DFT results

| compound | case | theory | remark | quadrupole coupling C_Q of ⁶⁷Zn [MHz] |
|---|---|---|---|---|
| amorphous gallium-zinc oxide (1:5 Ga:Zn) | Zn atom (bonded to 4 O at 1.87 to 2.38 Å), undefected host, quenched structure no. 7 | LAK on r2SCAN geometries | such values missed their lab check; a learned potential made the glass | 43.0 |